DFT results

bare α-Al2O3(0001), N atom (bonded to 2 C and Si, and to Al of the surface; one of 2 alike) of intact adsorbed SiMe2(NMe2)2, coverage 0.73 per nm² by r²SCAN ΔSCF on r²SCAN+rVV10 geometries (remark: its lab check passed, but had no case like this; at best metastable, as a reacted form is lower) => N 1s core ionization energy (relative to the vacuum level of the surface with no adsorbate, calibrated using one experimental peak) 405.28 eV
the reaction CHCHCHCHCO* → CCHCHCHCO* + H* on Rh(111) by RPBE//rev-vdW-DF2 (remark: not checked against measurements) => reaction energy E_rxn, non-interacting separate adsorbates 0.07 eV
gas-phase ion-pair formation e⁻ + Ta(NEt)F3 → Ta(NEt)F2⁺ + F⁻ + e⁻ by PBE0-D3(BJ)//ωB97X-D3(BJ) (remark: not checked against measurements) => 0 K thermochemical threshold energy 11.06 eV
H2O adsorbed on Si-terminated TaSi2(10-12) by RPBE//rev-vdW-DF2 (remark: the same calculation in rev-vdW-DF2 missed its lab check) => chemisorption or physisorption energy (negative if bound) -0.06 eV
1,3-dimethylimidazol-2-ylidene adsorbed on β-Si3N4(0001) with 6.0 NH2 and 6.0 NH per nm², molecular adsorption, coverage 0.67 nm⁻² by RPBE-D3//r²SCAN+rVV10 (remark: not checked against measurements) => E_slab+ads − E_slab − E_ads,free -0.61 eV
(Mg, Hf)-codoped w-Al0.75Sc0.25N with Mg on 8.33% and Hf on 8.33% of cation sites, 0 GPa, Al28Sc12Hf4Mg4N48 quasirandom supercell, single configuration by LDA => longitudinal wave velocity along the c axis at constant electric displacement 7.55 km/s
aqueous conversion of [Zr(NO3)(OH)(H2O)5]²⁺ (dodecahedral, singlet, ligand bound by 2 O) to [Zr(NO3)(OH)(H2O)6]²⁺ (dodecahedral, singlet, ligand bound by 1 O), balanced by liquid water; ligand, in any protonation state: nitrate by PBE0-D3(BJ)/SMD//B3LYP-D4 with no outer waters (remark: not checked against measurements) => standard Gibbs energy change at 25 °C 16.1 kJ mol⁻¹
polar orthorhombic (Pca21) ZrO2 with Mn on 6.25% of the cation sites and compensating vacancies on 3.12% of the O sites, stress-free, one quasi-random Zr30Mn2O62 cell, uniform polarization reversal through the tetragonal structure by r²SCAN+rVV10 (remark: this method missed its lab check; probably an upper bound; real films switch at far lower fields) => intrinsic coercive field from the maximum slope of the switching path, forward 7.7 MV/cm, backward-switching intrinsic Ec, from the steepest gradient of the energy–polarization path 3.8 MV/cm
bare W(110) slab, tetrakis(dimethylamido)zirconium adsorbed on a full inhibitor layer of bis(dimethylamino)dimethylsilane (bound by SiMe2(NMe2)2 → SiC4H12N* + C2H6N*; 1.3 per nm²), less one molecule per cell,, 10 Pa gas pressure, 1.48 nm² cell by transition-state theory on optB88-vdW//r²SCAN+rVV10 (remark: not checked against measurements; its electronic state is in doubt; with estimated vibrations) => common logarithm of the fraction of sites occupied by the intact molecule at equilibrium at 250 °C, disregarding reactions 0.0
H_i in amorphous InGaZnO4 with a low mass density of 5.24 g/cm³, Fermi energy at EC, chemical potential set by ½H2 by DD-PBE0 (remark: a learned potential made the glass; not checked against measurements) => standard deviation of the formation energy over sites, charge state +1 0.25 eV, site-to-site standard deviation of the defect formation energy (q = -1, hydride only for q = -1) 0.29 eV
Dy-substituted polar orthorhombic HfO2 with Dy on 6.25% of cation sites and 1.56% of the O sites vacant to compensate it, fully relaxed, one Hf30Dy2O63 SQS, uniform switching through the tetragonal P4_2/nmc structure by LDA (remark: the same calculation in r2SCAN+rVV10 missed its lab check; the tetragonal structure is distorted; real films switch at far lower fields) => intrinsic coercive field from the maximum slope of the switching path, forward 16.7 MV/cm, backward-switching intrinsic Ec, from the steepest gradient of the energy–polarization path 12.0 MV/cm
the reaction Ni(CH3CH(CH2)CH3)Cl* + H* → NiCl* + CH3CH(CH3)CH3* on Al/Ni-terminated NiAl(110) by harmonic transition-state theory on optB88-vdW//rev-vdW-DF2 (remark: the same calculation in rev-vdW-DF2 missed its lab check on barriers) => common logarithm of the rate constant of the forward reaction in s⁻¹ per site, at 200 °C and unit coverages 8.4, common logarithm of the rate constant of the forward reaction in s⁻¹ per site, at 300 °C and unit coverages 9.2, common logarithm of the rate constant of the forward reaction in s⁻¹ per site, at 400 °C and unit coverages 9.8, log10 kb (s⁻¹ per site, unit coverages) at 300 °C 6.3
aqueous Si-N bond rupture in the Si(NHSiH3)(OSiH3)(OH)-NHSiH3 cluster model of Si oxynitride with F⁻ as the etching species, microsolvated by 3 extra waters, 1 mol/L etchant, associative route by PBE0-D3(BJ)/SMD//B3LYP-D4 (remark: this method missed its lab check; the change with temperature is unreliable; ωB97M-V's Si-N barriers are far below those from measured etch rates) => log10 of the Eyring rate constant per bond (s⁻¹) at 80 °C and 1 M etchant 1.2
wurtzite AlN with Zn on 4.17% of the cation sites and Ge on 4.17% of the cation sites, stress-free, one quasi-random Al44Zn2Ge2N48 cell, single domain by r2SCAN (remark: not checked against measurements) => stress-form piezoelectric constant (e33) 1.39 C/m², stress-form piezoelectric constant (e31) -0.56 C/m², stress-form piezoelectric constant (e15) -0.30 C/m², e31,eff of a substrate-clamped thin film -0.93 C/m²
monoclinic HfO2 (P21/c), interstitial H next to interstitial N, net spin 1 μB at charge +1 and 0 μB at charge 0, in a metastable form at charge 0 by HSE06 + one-dimensional multiphonon theory (remark: one charge is never the lowest (negative U); the host also self-traps holes; near or past the s-wave limit, so it only shows fast capture; depends on where the coupling is taken; such values missed their lab check badly, and real capture can be far faster) => hole capture cross-section σp at 300 K via direct multiphonon emission, defect charge q = 0 before capture 1.4e-15 cm², hole capture cross-section σp at 150 K via direct multiphonon emission, defect charge q = 0 before capture 1e-15 cm², hole capture cross-section σp at 450 K via direct multiphonon emission, defect charge q = 0 before capture 2e-15 cm², hole trapping coefficient at 300 K via direct multiphonon emission, trap charge state 0 prior to capture 9.1e-09 cm³/s, Ea of the hole-capture cross-section σp(T) around 300 K (initial charge state q = 0) 0.02 eV
free pair of neutral aluminum and ruthenium atoms, lowest electronic state found, relative to the separated-atom limit by scalar-relativistic MP2 (remark: not checked against measurements) => interatomic potential at 1.2 Å 36.04 eV, interatomic potential at 1.3 Å 21.99 eV, interatomic potential at 1.4 Å 12.67 eV, interatomic potential at 1.5 Å 6.575 eV, interatomic potential at 1.6 Å 2.686 eV, interatomic potential at 1.8 Å -1.403 eV